- monoclinic tungsten sulfoselenide (space group #12): SCAN (remark: doubtful: it includes the strain energy of another functional's geometry) energy of mixing from WSe2 and WS2 in the P63/mmc structure -0.951 meV/atom